FeIrPt6 in I4/mmm, (100) surface, 5.8 Å film / PET-OMat-S (machine-learned potential) / surface energy γ 2.14 J m-2